| Formula | Space group | Case | Method | Remark | Maximum zone-center phonon frequency (no LO-TO splitting) [cm^-1] |
|---|---|---|---|---|---|
| MgSnO3 | Pnma | - | SevenNet-l3i5 (machine-learned potential) | without LO-TO splitting | 669 |
| BiSb3S6 | Cm | external pressure of 1.5 GPa | PET-OMAD-S+D3(BJ) (machine-learned potential) | without LO-TO splitting | 301 |
| IrPt2Al2 | P-3m1 | external pressure of 20 GPa | r²SCAN | without LO-TO splitting | 413 |
| δ-WC | - | +0.8% uniaxial deformation along [0001] | rev-vdW-DF2 | without LO-TO splitting | 606 |
| Sn2Se3S | Fmm2 | fixed Pb2Se3S cell | PBEsol | without LO-TO splitting | 336 |
| Ti4VC4 | I4/m | fixed Ti4HfC4 cell | r²SCAN | without LO-TO splitting | 673 |
| Nb2InC MAX phase | P63/mmc | - | PET-OMat-S (machine-learned potential) | without LO-TO splitting | 622 |
| HfAlS | P4/nmm | - | PBEsol | without LO-TO splitting | 451 |